First-principles data

According to DFT-PBEsol, rhombohedral Al2 As2 Ca1 (space group R-3m) has a volume of 23 Å³ per atom.
At the DFT-PBEsol level, rhombohedral Co5 Pd3 (space group R3m) shows a net moment of 1.2 μB per atom.